Computed values

HSE06-D3(BJ) on r2SCAN+rVV10 geometries predicts that one Ne atom on free-standing monolayer h-BN with a divacancy (bound by physisorption) has a computed band gap at Γ for a periodic sheet of 70 atoms of 3.51 eV.

r2SCAN+rVV10 gives one He atom on free-standing monolayer 1H-MoS2 with two neighbouring S vacancies in the upper face (in its physisorption well on the upper side) a computed band gap at Γ for a periodic sheet of 79 atoms of 1.04 eV.

r2SCAN+rVV10 predicts that one NH3 molecule on free-standing monolayer h-BN with a ten-atom hole (two fused rings) whose 8 rim atoms each carry one H (the relaxed defect's two sides differ, and one is called the upper, in its physisorption well on the upper side) has a computed band gap at Γ for a periodic sheet of 94 atoms of 4.76 eV.

HSE06-D3(BJ) on r2SCAN+rVV10 geometries gives one HF molecule on free-standing monolayer 1H-MoS2 with one S vacancy in the upper face (in its physisorption well on the upper side) a computed band gap at Γ for a periodic sheet of 80 atoms of 1.72 eV.

HSE06-D3(BJ) on r2SCAN+rVV10 geometries predicts that free-standing monolayer 1H-WSe2 with two Se vacancies, one in each face and as close as they can be (in a periodic sheet of 79 atoms) has a computed gap between the filled and empty levels at Γ of 1.69 eV.

HSE06-D3(BJ) on r2SCAN+rVV10 geometries predicts that one Ne atom on free-standing pristine monolayer 1H-MoSe2 (in its physisorption well) has a computed band gap at Γ for a periodic sheet of 81 atoms of 1.92 eV.

r2SCAN+rVV10 gives atomic silicon (one atom) on a freestanding monolayer h-BN nanosheet with a single N-site vacancy (the relaxed defect's two sides differ, and one is called the upper, where it lands from below) a computed band gap at Γ for a periodic sheet of 71 atoms of 1.52 eV.

HSE06-D3(BJ) on r2SCAN+rVV10 geometries gives one Br atom on free-standing monolayer h-BN with a single N vacancy (the relaxed defect's two sides differ, and one is called the upper, where it lands from above) a computed band gap at Γ for a periodic sheet of 71 atoms of 5.04 eV.

HSE06-D3(BJ) on r2SCAN+rVV10 geometries gives one He atom on free-standing monolayer h-BN with a four-atom hole (one N and its three neighbours) whose 6 rim atoms are replaced by O (in its physisorption well) a computed band gap at Γ for a periodic sheet of 68 atoms of 5.85 eV.

HSE06-D3(BJ) on r2SCAN+rVV10 geometries predicts that one H2 molecule on free-standing monolayer 1H-WS2 with two S vacancies, one in each face and as close as they can be (bound by physisorption) (remark: the molecule can also react with the sheet) has a computed band gap at Γ for a periodic sheet of 79 atoms of 1.82 eV.

HSE06-D3(BJ) on r2SCAN+rVV10 geometries predicts that one Ne atom on free-standing monolayer 1H-WSe2 with two Se vacancies, one in each face and as close as they can be (at the transition state for permeation) (remark: bonds of the sheet break open; new bonds form within the sheet) has a computed band gap at Γ for a periodic sheet of 79 atoms of 0.83 eV.